With HISS, we obtain for O at the N position in beta-silicon nitride (3-coordinate N site, mean N–Si bond length 1.73 Å, spin-only moments 1 μB (charge 0) and 0 μB (charge -1)) (remark: one charge is never the lowest (negative U); such values missed their lab check) a vertical emission energy if radiative (electron capture at charge 0) of 0.82 eV, a vertical photoionization energy (electron release from charge -1) of 3.52 eV, a vertical emission energy if radiative (hole capture at charge -1) of 3.11 eV and a vertical photoionization energy (hole release from charge 0) of 5.80 eV.